Calculated properties

## hexagonal CdSe, (10$\bar{1}$0) in-plane biaxial strain of +1%
PET-OMat-S (machine-learned potential) results
energy relative to the unstrained cell: 1.258 meV/atom
mean in-plane stress, positive in tension: 0.665 GPa

## Ra$_{2}$AuInO$_{4}$ (space group #123), (110) in-plane biaxial strain of +1.5%
PBEsol+SOC results
energy relative to the unstrained cell: 4.398 meV/atom
mean in-plane stress, positive in tension: 2.586 GPa

## PbTe (space group #194), (11$\bar{2}$0) in-plane biaxial strain of -2.4%
rev-vdW-DF2 results
energy relative to the unstrained cell: 6.829 meV/atom
mean in-plane stress, positive in tension: -1.174 GPa

## 8H-SiC, uniaxially strained by +3% along [0001], zero transverse strain
GGA-PBEsol results
energy relative to the unstrained cell: 15.10 meV/atom
uniaxial stress, positive in tension: 15.27 GPa

## GeGa$_{2}$O$_{4}$ (space group #40), ε$_{biax}$ = +2% in the (010) plane, all other strains zero
GGA-PBEsol results
energy relative to the unstrained cell: 5.434 meV/atom
mean in-plane stress, positive in tension: 2.889 GPa

## InPS$_{3}$Se (space group #1), -1.5% axial strain in the [001] direction
GGA-PBEsol results
energy relative to the unstrained cell: 0.640 meV/atom
uniaxial stress, positive in tension: -0.526 GPa

## SnZrCl$_{6}$ (space group #148), uniaxially strained by +1.6% along [0001], zero transverse strain
GGA-PBEsol results
energy relative to the unstrained cell: 0.640 meV/atom
uniaxial stress, positive in tension: 0.461 GPa

## Ba$_{2}$LaZrO$_{6}$ (space group #12), uniaxially strained by -2.4% along [010], zero transverse strain
MACE-MPA-0 (machine-learned potential) results
energy relative to the unstrained cell: 4.483 meV/atom
uniaxial stress, positive in tension: -3.508 GPa

## LaGaSe$_{2}$ (space group #4), ε$_{biax}$ = +3% in the (001) plane, all other strains zero
GGA-PBEsol results
energy relative to the unstrained cell: 17.97 meV/atom
mean in-plane stress, positive in tension: 3.736 GPa

## AuAgCl$_{6}$ (space group #148), (0001) in-plane biaxial strain of -1.5%
r²SCAN results
energy relative to the unstrained cell: 0.789 meV/atom
mean in-plane stress, positive in tension: -0.369 GPa

## CsRbAuF$_{6}$ (space group #8), ε$_{biax}$ = +3% in the (010) plane, all other strains zero
r²SCAN results
energy relative to the unstrained cell: 4.882 meV/atom
mean in-plane stress, positive in tension: 1.263 GPa

## Sc2O2S (space group P-3m1), -4.5% uniaxial strain along [0001], other dimensions held
GGA-PBEsol results
energy relative to the unstrained cell: 22.91 meV/atom
uniaxial stress, positive in tension: -12.35 GPa

## C (space group Fd-3m), +2.4% biaxial strain in the (110) plane
SCC-DFTB (tight binding) results
energy relative to the unstrained cell: 26.95 meV/atom
mean in-plane stress, positive in tension: 30.02 GPa

## SrCuO$_{6}$I (space group #149), +1.5% axial strain in the [1$\bar{1}$00] direction
GGA-PBEsol results
remark: doubtful: two programs disagree under PBEsol
energy relative to the unstrained cell: 1.227 meV/atom
uniaxial stress, positive in tension: 1.937 GPa

## A15 Ta$_{3}$Sn, -1.5% axial strain in the [111] direction
r²SCAN results
remark: doubtful: the k-mesh, or the interpolation on it, may be too coarse
energy relative to the unstrained cell: -0.182 meV/atom
uniaxial stress, positive in tension: -0.010 GPa

## Sb4Se4TeS (space group P2/m), -1.5% biaxial strain in the (001) plane, other dimensions held
LDA results
energy relative to the unstrained cell: 4.766 meV/atom
mean in-plane stress, positive in tension: -1.963 GPa

## GaAl$_{4}$N$_{2}$P$_{3}$ (space group #119), (001) in-plane biaxial strain of -1.6%
GGA-PBEsol results
energy relative to the unstrained cell: 4.021 meV/atom
mean in-plane stress, positive in tension: -2.594 GPa

## Heusler NbRu$_{2}$Al, (001) in-plane biaxial strain of +0.5%
PET-OMat-S (machine-learned potential) results
energy relative to the unstrained cell: 0.919 meV/atom
mean in-plane stress, positive in tension: 2.011 GPa

## ordered MgSe$_{0.5}$Te$_{0.5}$ (space group #122), ε$_{biax}$ = +1.5% in the (100) plane, all other strains zero
r²SCAN results
energy relative to the unstrained cell: 3.731 meV/atom
mean in-plane stress, positive in tension: 1.320 GPa

## AsTe2 (space group C2/m), +4.5% shear strain between [001] and [010]
HISS results
remark: doubtful: this method may have relaxed the cell to another structure than the given one
energy relative to the unstrained cell: -9.140 meV/atom
shear stress: 0.022 GPa

## Ba$_{2}$TlTaO$_{6}$ (space group #225), -0.8% axial strain in the [001] direction
r²SCAN results
energy relative to the unstrained cell: 0.534 meV/atom
uniaxial stress, positive in tension: -1.442 GPa

## In$_{4}$Ga$_{2}$As$_{3}$Sb$_{3}$ (space group #156), uniaxially strained by +1% along [1$\bar{1}$00], zero transverse strain
HISS results
energy relative to the unstrained cell: 0.590 meV/atom
uniaxial stress, positive in tension: 0.847 GPa

## B$_{2}$PAs (space group #122), -1.5% axial strain in the [110] direction
GFN1-xTB (tight binding) results
energy relative to the unstrained cell: 2.901 meV/atom
uniaxial stress, positive in tension: -5.026 GPa

## CaSnTe$_{2}$ (space group #123), (001) in-plane biaxial strain of -1.5%
GGA-PBEsol results
energy relative to the unstrained cell: 5.877 meV/atom
mean in-plane stress, positive in tension: -2.014 GPa

## wurtzite BeO, +1.2% axial strain in the [1$\bar{1}$00] direction
r²SCAN results
energy relative to the unstrained cell: 1.137 meV/atom
uniaxial stress, positive in tension: 4.869 GPa

## InGa$_{2}$N$_{3}$ (space group #44), (100) in-plane biaxial strain of +2%
GFN1-xTB (tight binding) results
energy relative to the unstrained cell: 6.118 meV/atom
mean in-plane stress, positive in tension: 3.394 GPa

## CsNaPdH2 (space group I4mm), +1.5% biaxial strain in the (001) plane, other dimensions held
GGA-PBEsol results
energy relative to the unstrained cell: 1.208 meV/atom
mean in-plane stress, positive in tension: 0.581 GPa

## half-Heusler TiIrSb, -1.2% axial strain in the [110] direction
r²SCAN results
energy relative to the unstrained cell: 1.729 meV/atom
uniaxial stress, positive in tension: -2.297 GPa

## ZrTi$_{2}$Ni$_{3}$Si$_{3}$ (space group #156), ε$_{biax}$ = +3% in the (0001) plane, all other strains zero
r²SCAN results
energy relative to the unstrained cell: 30.74 meV/atom
mean in-plane stress, positive in tension: 10.30 GPa

## Pb3Sn3SeS5 (space group Cm), -0.75% biaxial strain in the (100) plane
GGA-PBEsol results
energy relative to the unstrained cell: 0.706 meV/atom
mean in-plane stress, positive in tension: -0.593 GPa

## orthorhombic Sr₂OIBr (space group No. 46), +1.5% equibiaxial strain in (100)
r²SCAN+SOC results
energy relative to the unstrained cell: 1.615 meV/atom
mean in-plane stress, positive in tension: 0.547 GPa

## Mg4TeSe3 (space group Pm-3m), -1% biaxial strain in the (111) plane
PET-OMat-S (machine-learned potential) results
energy relative to the unstrained cell: 1.656 meV/atom
mean in-plane stress, positive in tension: -1.206 GPa